With DFT (r2SCAN), we obtain for a neutral phosphorus interstitial (P_i) in Au4KFrP2 (space group #119) (32-atom supercell) a displacement d_max of the most displaced host atom of 0.445 angstrom. Calculations on a neutral oxygen interstitial (O_i) in NbTiBa2O6 (space group #123) (30-atom supercell) with DFT (r2SCAN) yield a displacement d_max of the most displaced host atom of 2.147 angstrom. Calculations on neutral krypton in an interstitial position (Kr_i) in orthorhombic cesium lead trichloride (space group #62) (40-atom supercell) with DFT (r2SCAN) yield a displacement d_max of the most displaced host atom of 1.064 angstrom. With DFT (r2SCAN), we obtain for neutral oxygen in an interstitial position (O_i) in Pd2V3 (space group #139) (25-atom supercell) a displacement d_max of the most displaced host atom of 0.472 angstrom. With DFT (r2SCAN), we obtain for a neutral vacancy on the manganese sublattice (VMn) in Al2Mn2YC (space group #123) (24-atom supercell) a displacement d_max of the most displaced host atom of 0.436 angstrom. With DFT (r2SCAN), we obtain for neutral carbon in an interstitial position (C_i) in ScCaSe2 (space group #129) (32-atom supercell) a displacement d_max of the most displaced host atom of 0.790 angstrom. With DFT (r2SCAN), we obtain for neutral antisite scandium on the zirconium sublattice (ScZr) in ZrScS (space group #129) (24-atom supercell) a displacement d_max of the most displaced host atom of 0.139 angstrom. Calculations on a neutral vacancy on the oxygen sublattice (VO) in LaK2O6I (space group #225) (40-atom supercell) with DFT (r2SCAN) yield a displacement d_max of the most displaced host atom of 0.198 angstrom. With DFT (r2SCAN), we obtain for a neutral fluorine interstitial (F_i) in Tl2FrF7 (space group #65) (30-atom supercell) a displacement d_max of the most displaced host atom of 0.416 angstrom. Calculations on neutral hydrogen in an interstitial position (H_i) in NiPd7 (space group #225) (32-atom supercell) with DFT (r2SCAN) yield a displacement d_max of the most displaced host atom of 0.048 angstrom. Calculations on a neutral silicon interstitial (Si_i) in UBaSi2O8 (space group #63) (24-atom supercell) with DFT (PBEsol) yield a displacement d_max of the most displaced host atom of 0.365 angstrom. With DFT (r2SCAN), we obtain for a neutral hafnium interstitial (Hf_i) in Mo2Hf2C3 (space group #2) (35-atom supercell) a displacement d_max of the most displaced host atom of 0.444 angstrom. With DFT (r2SCAN), we obtain for a neutral H interstitial in Ag8P (space group I4/mmm) (27-atom cell) a displacement d_max of the most displaced host atom of 0.061 angstrom. Calculations on neutral helium in an interstitial position (He_i) in In12MgCa3 (space group #123) (32-atom supercell) with DFT (r2SCAN) yield a displacement d_max of the most displaced host atom of 0.361 angstrom. With DFT (r2SCAN), we obtain for a neutral selenium interstitial (Se_i) in Hg3Cd3SeTe5 (space group #156) (36-atom supercell) a displacement d_max of the most displaced host atom of 1.635 angstrom. Calculations on a neutral carbon interstitial (C_i) in Y5CS5 (space group #2) (33-atom supercell) with DFT (r2SCAN) yield a displacement d_max of the most displaced host atom of 0.660 angstrom.